DFT results

Cs2Cu2HgCl6 (C2/m, no. 12); r2SCAN+rVV10; nearest neighbours (Cu–Cl) 2.21 Å; nearest neighbours (Hg–Cl) 2.66 Å; nearest neighbours (Cs–Cl) 3.53 Å
Y4Hf3O12 (P-1); r2SCAN; nearest neighbours (Hf–O) 2.05 Å; nearest neighbours (Y–O) 2.18 Å
La3AgIn3 (C2/m); r2SCAN; nearest neighbours (Ag–In) 2.81 Å; nearest neighbours (In–In) 2.91 Å; nearest neighbours (La–In) 3.33 Å; nearest neighbours (La–Ag) 3.34 Å
Li3Ca2USe6 (C2/m, no. 12); r2SCAN; nearest neighbours (Li–Se) 2.72 Å; nearest neighbours (U–Se) 2.76 Å; nearest neighbours (Ca–Se) 2.92 Å
Ni3GeS (Pmc21, no. 26); r2SCAN; nearest neighbours (Ni–S) 2.17 Å; nearest neighbours (Ni–Ge) 2.28 Å
ScRu3B4 (Cmcm); r2SCAN; nearest neighbours (B–B) 2.00 Å; nearest neighbours (Ru–B) 2.18 Å; nearest neighbours (Sc–B) 2.60 Å
Hf4Rh7Sn6 (Im-3m, no. 229); r2SCAN; nearest neighbours (Rh–Sn) 2.65 Å; nearest neighbours (Hf–Rh) 3.01 Å
cadmium oxide (P42/mnm, no. 136); r2SCAN; nearest neighbours (Cd–O) 2.16 Å
Cr8Co (I4/mmm); r2SCAN; nearest neighbours (Cr–Co) 2.52 Å; nearest neighbours (Cr–Cr) 2.53 Å
Al3TiN4 (Pm-3m, no. 221); r2SCAN; nearest neighbours (Al–N) 2.05 Å; nearest neighbours (Ti–N) 2.05 Å
La2Br2Cl3 (C2/m, no. 12); r2SCAN+rVV10; nearest neighbours (La–Cl) 2.92 Å; nearest neighbours (La–Br) 3.06 Å
Ba4RhO (Cmcm, no. 63); r2SCAN; nearest neighbours (Ba–O) 2.48 Å; nearest neighbours (Ba–Rh) 2.95 Å
Cs2KTlAs2 (Ibam, no. 72); r2SCAN+rVV10; nearest neighbours (Tl–As) 2.81 Å; nearest neighbours (K–As) 3.29 Å; nearest neighbours (Cs–As) 3.61 Å
dicesium hexachloroplutonate (Fm-3m, no. 225); r2SCAN+rVV10; nearest neighbours (Pu–Cl) 2.59 Å; nearest neighbours (Cs–Cl) 3.70 Å
MgMn2(PO4)2 (Amm2, no. 38); r2SCAN+U; nearest neighbours (P–O) 1.50 Å; nearest neighbours (Mg–O) 2.00 Å; nearest neighbours (Mn–O) 2.06 Å
FrKNaSb (P-3m1, no. 164); r2SCAN+rVV10; nearest neighbours (Na–Sb) 3.27 Å; nearest neighbours (K–Sb) 3.65 Å; nearest neighbours (Fr–K) 3.91 Å